{"compound": "first transition state in the aqueous cleavage of the Zr-N bond of ZrF3-NHZr(OH)3 (a cluster model of the oxidised surface of a nitride of Zr) by H2O2 (keeping its O-O bond)", "system": "3 further explicit waters, etchant at 1 mol/L, a path on which the metal first binds the new group; at this point: Zr-O forms", "method": "ωB97M-V/SMD//B3LYP-D4", "Zr-N Wiberg bond order (bond to the leaving group)": 0.56, "Zr-O Wiberg bond order (forming bond)": 0.07}